At the r2SCAN meta-GGA level, monoclinic SrBi(CO3)2 in C2/c shows a shortest C–O distance of 1.27 Å, a shortest Bi–O distance of 2.39 Å and a shortest Sr–O distance of 2.52 Å.
At the r2SCAN meta-GGA level, orthorhombic MnNi2Rh3 in Cmmm shows a worst-axis ρ0λ of 13.2 ×10⁻¹⁶ Ω m².